Calculated properties

elementary step SiCl₃F* → SiCl₂F* + Cl* at the Co/Si-terminated (110) surface of CoSi₂ by RPBE//rev-vdW-DF2 (remark: the reactant is unbound in this method, so this means little) => ETS − EIS, with the adsorbed reactant as initial state 0.76 eV
the reaction Ir(cod)(Cp)* → Ir(cyclo[CCHCHCHCH])(cod)* + H* on Ir(211) precovered with 1.6 (Cp) per nm², 1.82 nm² cell, cod: 1,5-cyclooctadiene by rev-vdW-DF2 (remark: this method missed its lab check on clean surfaces' barriers; an adsorbate's ring lies on the surface, and has nearly left its metal; the barrier may be far too high, as the path may not begin at the reactant's lowest pose) => ETS − EIS, with the adsorbed reactant as initial state 0.77 eV
reaction Ru(Cp)* → Ru* + (Cp)* on Al-terminated RuAl(100) precovered with 7.4 Al per nm², slab cell with a surface area of 1.07 nm² by optB88-vdW//rev-vdW-DF2 (remark: the same calculation in rev-vdW-DF2 missed its lab check on clean surfaces' barriers; DFT didn't follow the whole path) => ETS − EIS, with the adsorbed reactant as initial state 1.92 eV, reverse Ea relative to isolated adsorbed products 0.47 eV
breakdown of Hf(NH₃)Br₃ already adsorbed on Hf/N-terminated HfN(100) into HfBr₃* and NH₃* by RPBE//rev-vdW-DF2 => ETS − EIS, with the adsorbed reactant as initial state 0.81 eV
H transfer to the surface (SiH₂Cl₂* → SiHCl₂* + H*) on the Si-terminated TaSi₂(10-12) slab with a preadsorbed Ta layer of 17.7 atoms nm⁻², slab cell with a surface area of 1.53 nm² by rev-vdW-DF2 (remark: this method missed its lab check on clean surfaces' barriers; the surface itself rearranges; an adsorbed state may be short-lived; it may split as it lands; the layer has a lower arrangement that the search missed; the barrier may be far too high, as the path may not begin at the reactant's lowest pose; the saddle is mainly another motion than the bond's breaking; further bonds break past the saddle) => ETS − EIS, with the adsorbed reactant as initial state 2.66 eV
reaction Rh(CH₂CHCH₂)(CO)₂* → Rh(CO)₂* + CH₂CHCH₂* on Al/Rh-terminated RhAl(110) precovered with 2.0 CH₂CHCH₂ per nm², slab cell with a surface area of 1.01 nm² by rev-vdW-DF2 (remark: this method missed its lab check on clean surfaces' barriers; the saddle has no imaginary mode on a rigid slab; the saddle is mainly another motion than the bond's breaking) => ETS − EIS, with the adsorbed reactant as initial state 0.69 eV, ETS − E(gas-phase reactant) -2.13 eV, TS energy shift, covered minus clean surface, gas-referenced 0.29 eV
Ta(CH₃O)₄(NH₃)* decomposition to Ta(CH₃O)₄* and NH₃* over the N-terminated (10-11) facet of epsilon-TaN by optB88-vdW//rev-vdW-DF2 (remark: the same calculation in rev-vdW-DF2 missed its lab check) => ETS − EIS, with the adsorbed reactant as initial state 0.64 eV
CF₃C(O)CHC(CF₂)OH* → CF₂C(O)CHC(CF₃)O* + H*, Al/Cu-terminated η2-CuAl(001), axes b < c < a by rev-vdW-DF2 (remark: this method missed its lab check; the surface itself rearranges) => ETS − EIS, with the adsorbed reactant as initial state 0.66 eV
the reaction Rh(Me-amd)(CO)2* → Rh(CO)2* + Me-amd* on Rh(111) precovered with 1.9 Me-amd per nm², 1.57 nm² cell, Me-amd: N,N'-dimethylacetamidinate by r2SCAN+rVV10//rev-vdW-DF2 (remark: the same calculation in rev-vdW-DF2 missed its lab check on clean surfaces' barriers; the saddle has no imaginary mode on a rigid slab; the saddle is mainly another motion than the bond's breaking; the slab's lower magnetic state isn't used) => ETS − EIS, with the adsorbed reactant as initial state 0.12 eV, ETS − E(gas-phase reactant) -3.89 eV
surface decomposition of SiI₃OCH₃* to SiI₂OCH₃* + I* on the Si termination of NbSi₂(10-12) by r2SCAN+rVV10//rev-vdW-DF2 (remark: the same calculation in rev-vdW-DF2 missed its lab check; further bonds break past the saddle) => ETS − EIS, with the adsorbed reactant as initial state 0.20 eV, ETS − E(gas-phase reactant) -0.61 eV
H₂O₂* dissociation to 2 OH* on Pt(111) by RPBE//rev-vdW-DF2 => ETS − EIS, with the adsorbed reactant as initial state 0.31 eV, ETS − E(gas-phase reactant) 0.35 eV
reaction AlCpI* → AlI* + (Cp)* on Al/Cu-terminated θ-CuAl2(101) by r2SCAN+rVV10//rev-vdW-DF2 (remark: the same calculation in rev-vdW-DF2 missed its lab check) => ETS − EIS, with the adsorbed reactant as initial state 0.37 eV
the reaction AlH(CH2CHCH2)* → Al(CH2CHCH2)* + H* on Al-terminated Ni2Al3(10-11) by RPBE//rev-vdW-DF2 => ETS − EIS, with the adsorbed reactant as initial state 0.33 eV
reaction Mo((CH3)3CN)2(N(CH3)2)2* → Mo((CH3)3CN)2(CH3NCH2)(N(CH3)2)* + H* on Si-terminated tetragonal MoSi2(112) precovered with 4.8 Cl per nm², slab cell with a surface area of 1.65 nm² by RPBE//rev-vdW-DF2 (remark: the surface itself rearranges; the layer rearranges into a higher form than its reference, and a lower one may exist; the reactant is unbound in this method, so this means little) => ETS − EIS, with the adsorbed reactant as initial state 3.02 eV
the reaction Si2Cl6* → SiCl2SiCl3* + Cl* on Si/Ti-terminated C54-TiSi2(131) (axes a < b < c) by RPBE//rev-vdW-DF2 (remark: the saddle is mainly another motion than the bond's breaking; the reactant is unbound in this method, so this means little) => ETS − EIS, with the adsorbed reactant as initial state 0.27 eV
the reaction CpH* → (Cp)* + H* on Al-terminated NiAl(100) by RPBE//rev-vdW-DF2 => ETS − EIS, with the adsorbed reactant as initial state 1.08 eV, ETS − E(gas-phase reactant) -0.52 eV
the reaction CH3CH2I* → CH3CHI* + H* on Mo(110) precovered with 10.7 CO per nm², 1.12 nm² cell by r2SCAN+rVV10//rev-vdW-DF2 (remark: the same calculation in rev-vdW-DF2 missed its lab check on clean surfaces' barriers) => ETS − EIS, with the adsorbed reactant as initial state 1.55 eV, ETS − E(gas-phase reactant) 0.89 eV
I abstraction from adsorbed SiI₂OC(CH₃)(CHC(CH₃)(O)) to give adsorbed SiIOC(CH₃)(CHC(CH₃)(O)) and adsorbed I on the Ni/Si-terminated NiSi(010) surface (axes b < a < c) by RPBE//rev-vdW-DF2 (remark: the barrier may be too low, as DFT didn't follow the whole path; may include a sideways shift of the top layer, which this method favours) => ETS − EIS, with the adsorbed reactant as initial state 0.62 eV
surface reaction CO(ads) → C(ads) + O(ads) on Co/Si-terminated CoSi(100) with 3.4 CO per nm² coadsorbed, slab cell with a surface area of 1.17 nm² by optB88-vdW//rev-vdW-DF2 (remark: the same calculation in rev-vdW-DF2 missed its lab check on clean surfaces' barriers) => ETS − EIS, with the adsorbed reactant as initial state 2.74 eV, ETS − E(gas-phase reactant) 0.67 eV, TS energy shift, covered minus clean surface, gas-referenced -0.08 eV
H₂O* → OH* + H* on Ru(0001) with 1.3 2,4-dimethylpentadienyl ligands per nm² preadsorbed, 1.59 nm² cell, dmpd: 2,4-dimethylpentadienyl by rev-vdW-DF2 (remark: this method missed its lab check on clean surfaces' barriers) => ETS − EIS, with the adsorbed reactant as initial state 0.64 eV, reverse Ea relative to isolated adsorbed products 1.08 eV
elementary step SiH₃Cl(ads) → SiH₂Cl(ads) + H(ads) on CsCl-structured RuSi(110) terminated by both Ru and Si, at PF₃ precoverage of 3.1 nm⁻², slab cell with a surface area of 0.97 nm² by r2SCAN+rVV10//rev-vdW-DF2 (remark: the same calculation in rev-vdW-DF2 missed its lab check on clean surfaces' barriers; it may split as it lands) => ETS − EIS, with the adsorbed reactant as initial state 0.25 eV
SiH₂F₂* dissociation to SiHF₂* + H* over Si-terminated HfSi(210) (lattice constants b < c < a) by RPBE//rev-vdW-DF2 (remark: the top lies below the separated reactants or products) => ETS − EIS, with the adsorbed reactant as initial state 0.32 eV, ETS − E(gas-phase reactant) -0.37 eV
reaction AlH(CH3)2* → Al(CH3)2* + H* on Al-terminated γ-TiAl(110) precovered with 17.5 F per nm², slab cell with a surface area of 1.37 nm² by r2SCAN+rVV10//rev-vdW-DF2 (remark: the same calculation in rev-vdW-DF2 missed its lab check on clean surfaces' barriers; the surface itself rearranges; an adsorbed state may be short-lived; it may split as it lands; the layer has a lower arrangement that the search missed; the barrier may be too high, as the path starts above the reactants' lowest state; the layer rearranges into a higher form than its reference, and a lower one may exist; the search may have missed a lower arrangement of the layer; may include a further rebuilding of the surface; the slab's lower magnetic state isn't used) => ETS − EIS, with the adsorbed reactant as initial state 1.21 eV